DFT results

Within HSE06 + spin-orbit coupling, electrons in GeTe (space group Pnma) is found to have a S at carrier concentration 1e+18 cm⁻³ and T = 300 K of -453 uV/K, a S at carrier concentration 1e+19 cm⁻³ and T = 300 K of -257 uV/K, a S at carrier concentration 1e+20 cm⁻³ and T = 300 K of -84 uV/K and a S at carrier concentration 1e+21 cm⁻³ and T = 300 K of -30 uV/K. Within HSE06 + spin-orbit coupling, electrons in the conduction band of LaSeF (space group P-6m2) is found to have a S at carrier concentration 1e+18 cm⁻³ and T = 300 K of -358 uV/K, a S at carrier concentration 1e+19 cm⁻³ and T = 300 K of -173 uV/K and a S at carrier concentration 1e+20 cm⁻³ and T = 300 K of -51 uV/K. Electrons in the conduction band of orthorhombic Sr$_2$Si (space group Pnma) was studied in HSE06 + spin-orbit coupling, where its S at carrier concentration 1e+18 cm⁻³ and T = 300 K equals -349 uV/K, its S at carrier concentration 1e+19 cm⁻³ and T = 300 K equals -165 uV/K, its S at carrier concentration 1e+20 cm⁻³ and T = 300 K equals -48 uV/K and its S at carrier concentration 1e+21 cm⁻³ and T = 300 K equals -42 uV/K. Hole carriers in Pt$_5$TlAs (platinum thallium arsenide) (space group P4/mmm) was studied in r2SCAN + spin-orbit coupling (remark: The undoped crystal's own electrons and holes change the coefficient by 10 μV/K or more up to 10²⁰ per cm³ at 300 K, up to 10²¹ at 600 K and up to 10²¹ at 900 K, and the second set's often at heavier doping and lower temperature too. Those values, of which some even have their sign reversed, hang on the overlap, and on giving electrons and holes the same relaxation time. r2SCAN can close a real gap. HSE06 gives these bands no gap), where its S at carrier concentration 1e+18 cm⁻³ and T = 300 K equals -2 uV/K, its S at carrier concentration 1e+19 cm⁻³ and T = 300 K equals -2 uV/K, its S at carrier concentration 1e+20 cm⁻³ and T = 300 K equals -2 uV/K and its S at carrier concentration 1e+21 cm⁻³ and T = 300 K equals 4 uV/K.